Computed values

r2SCAN meta-GGA gives CeGa (space group Pm-3m) a net magnetization of 0.5 μB/atom.
r2SCAN meta-GGA gives Cu2ZnCl4 (space group I-42m) a calculated minimum direct band gap of 1.713 eV.
HSE06 hybrid DFT predicts that IrCoZn6 (space group Pmm2, orthorhombic) has a cell volume per atom of 13 Å^3/atom.
CAM-B3LYP gives PoBiBr (space group P3m1) a calculated minimum direct band gap of 3.270 eV.
r2SCAN meta-GGA gives Ga4Al3Sb2As5 (space group R3m, rhombohedral) a calculated minimum direct band gap of 0.228 eV.
DFT (PBEsol) gives CdOsBr6 (space group R-3) a cell volume per atom of 26 Å^3/atom.
DFT (PBEsol) gives CrRh2Ni9 (space group P4/mmm, tetragonal) a cell volume per atom of 11 Å^3/atom.
DFT (PBEsol) gives LaCu2BiS4 (space group P2/m, monoclinic) a cell volume per atom of 20 Å^3/atom.
optPBE-vdW gives Sb4Te3 (space group R-3m) (-2.25% biaxial strain in the (0001) plane) a strain energy of 7.127 meV/atom and an average in-plane stress (σxx + σyy)/2 (tensile > 0) of -1.498 GPa.
HSE06 hybrid DFT gives Ag2MgSiO4 (space group I-4, tetragonal) (external pressure of 4 GPa) (remark: doubtful) a reciprocal of the direction-averaged inverse hole effective mass of 2.171 m0.
r2SCAN+D3(BJ) gives Y3ScGa4O12 (space group Pm, monoclinic) a calculated minimum direct band gap of 4.916 eV.
LDA+SOC predicts that LiMgCoPb (space group F-43m, cubic) has a D(E) averaged from about 0.2 eV below to about 0.2 eV above EF of 0.710 states/eV per atom.
DFT (PBEsol) predicts that Mg3Cu3Sb4 (space group P-43m, cubic) has a D(E) averaged from about 0.2 eV below to about 0.2 eV above EF of 0.379 states/eV per atom.
r2SCAN meta-GGA gives Nb2CoAl3 (space group R-3m) a calculated density of 6.124 g/cm³, a mean nearest-neighbour (NN) spacing of 2.584 Å, a cell parameter a of 5.107 Å, a length of lattice vector c of 11.73 Å and a mean distance d_avg of the 6 nearest atoms from the Co site of 2.448 Å.
PET-OMat-S (machine-learned potential) gives WPt4Ni3 (space group I4/mmm, tetragonal) (remark: without LO-TO splitting) a top zone-centre optical mode of 222 cm⁻¹.
DFT (PBEsol) gives Nb2Cu3 (space group P4/nmm, tetragonal) a D(E) averaged from about 0.2 eV below to about 0.2 eV above EF of 0.820 states/eV per atom.